crystal & space group & method & result \\
\hline
WRuP2Cl2 & P-6m2 & r2SCAN meta-GGA & density of states within about 0.2 eV of the Fermi energy 0.439 states/eV per atom \\
tetragonal La2CoCuSb4 & P-4m2 & revPBE & density of states within about 0.2 eV of the Fermi energy 0.701 states/eV per atom; spin polarization near the Fermi level -41.14 %; largest on-site spin moment 1.359 μB \\